Simulation summary

Ba₃CrSb₂O₉ [P3̄m1, no. 164] was studied in r²SCAN+U, where its NN Sb–O separation equals 2.00 Å, its NN Cr–O separation equals 2.06 Å and its NN Ba–O separation equals 2.88 Å.
K₃ScP₂ [Ibam, no. 72] was studied in r²SCAN+rVV10, where its NN Sc–P separation equals 2.59 Å and its NN K–P separation equals 3.25 Å.
Ba₂ZnBi₅ [I4mm, no. 107] was studied in r²SCAN+rVV10, where its NN Zn–Bi separation equals 2.85 Å and its NN Ba–Bi separation equals 3.63 Å.
Within r2SCAN, TiWCr₄ [F4̄3m, no. 216] is found to have a nearest-neighbour spacing d(Cr–Cr) of 2.40 Å, a NN Ti–Cr separation of 2.81 Å and a NN W–Cr separation of 2.81 Å.
LiBaPuO₃ [P2₁/m, no. 11] was studied in r2SCAN, where its NN Li–O separation equals 1.88 Å, its NN Pu–O separation equals 2.31 Å and its NN Ba–O separation equals 2.74 Å.
LaRh₄In [F4̄3m, no. 216] was studied in r2SCAN, where its nearest-neighbour spacing d(Rh–Rh) equals 2.64 Å, its NN Rh–In separation equals 3.12 Å and its NN La–Rh separation equals 3.13 Å.
Within r2SCAN, YNi₈In₃ [R3m, no. 160] is found to have a nearest-neighbour spacing d(Ni–Ni) of 2.42 Å, a NN Ni–In separation of 2.82 Å and a NN Y–Ni separation of 2.88 Å.
CaIn₆Ga [P4/mmm, no. 123] was studied in r2SCAN, where its NN In–Ga separation equals 3.13 Å, its nearest-neighbour spacing d(In–In) equals 3.21 Å and its NN Ca–In separation equals 3.36 Å.
HfRh₆Sn [P4/mmm, no. 123] was studied in r2SCAN, where its NN Hf–Rh separation equals 2.77 Å, its nearest-neighbour spacing d(Rh–Rh) equals 2.77 Å and its NN Rh–Sn separation equals 2.78 Å.
Within r2SCAN, Sr₁₂MgAu₅ [Immm, no. 71] is found to have a nearest-neighbour spacing d(Au–Au) of 2.96 Å, a NN Sr–Au separation of 3.14 Å and a NN Sr–Mg separation of 3.80 Å.
Within r2SCAN, La2Pt4CuSn3 [P-4m2] is found to have a NN Pt–Sn separation of 2.59 Å, a NN Pt–Cu separation of 2.62 Å and a NN La–Cu separation of 3.41 Å.
Within r2SCAN, CaAu3InAl [C2/c] is found to have a NN Au–Al separation of 2.55 Å, a NN Au–In separation of 2.76 Å and a NN Ca–Au separation of 3.06 Å.
Within r2SCAN, Sc3Ag2Al4 [C2/m] is found to have a NN Ag–Al separation of 2.58 Å and a NN Sc–Al separation of 2.98 Å.
ordered Cs₀.₅Li₀.₅FeI₄ [P3̄, no. 147] was studied in r²SCAN+U+rVV10, where its NN Fe–I separation equals 2.55 Å, its NN Li–I separation equals 2.97 Å and its NN Cs–I separation equals 4.14 Å.
LiAg2BrCl2 [Cmc21] was studied in r²SCAN+rVV10, where its NN Li–Cl separation equals 2.29 Å, its NN Li–Br separation equals 2.48 Å and its NN Ag–Cl separation equals 2.52 Å.
CaScCu₂Ga₂ [P3̄m1, no. 164] was studied in r2SCAN, where its NN Cu–Ga separation equals 2.48 Å, its NN Sc–Cu separation equals 2.82 Å and its NN Ca–Ga separation equals 3.23 Å.